DFT (r2SCAN) gives an O atom (bonded to 3 In and 1 Zn; 2.62 Å from the defect) at interstitial H (charge -1; as H on metal; nearest metals Zn at 1.7 Å, In at 2.1 Å, Zn at 2.9 Å, Ga at 3.0 Å and In at 3.2 Å) in amorphous InGaZnO4 (remark: such values missed their lab check; a learned potential made the glass; usually not the lowest form at this charge; includes a lasting rearrangement of the glass) a ¹⁷O quadrupolar coupling constant C_Q of 2.25 MHz and a η (EFG) of 0.06.